DFT results

r2SCAN ΔSCF on r2SCAN+rVV10 geometries gives a surface Zn atom (bonded to H and 3 O; 0.9 Å below the adsorbate-free surface's top heavy atom) beside the adsorbed product of the step SiH3* → SiH2* + H* (earlier: SiH3(NiPr2) dissociates at its bond to NiPr2) on clean wz-ZnO(10-10) surface (adsorbed at a surface density of 0.75 × 10¹⁴ per cm²) (remark: its lab check passed, but had no case like this; the product may have lower forms) a Zn 2p3/2 chemical shift referenced to the substrate's own Zn 2p3/2 line of 0.54 eV, a Zn 2p3/2 XPS shift due to initial-state effects, measured from the substrate's own peak of 0.75 eV and a ΔBE_final(Zn 2p3/2) vs. substrate peak of -0.21 eV.